a mean-field microkinetic model on RPBE//rev-vdW-DF2 (worse than guessing on published processes) run on thermal ALD of Mo on Mo(110) from MoO2(acac)2, then HI, then H2, doses: 10 Pa for 2 s then 100 Pa for 10 s then 100 Pa for 10 s, with 5 s purges, acac: acetylacetonate (remark: this model missed its lab check; the model has no sink for the precursor's carbon, so any that stays limits growth; no growth of Mo, with solid C favoured; that may be false, as this functional puts deposition too far uphill) finished: net per-cycle Mo growth at 100 °C = 0.00 atoms/nm², net per-cycle Mo growth at 200 °C = 0.00 atoms/nm²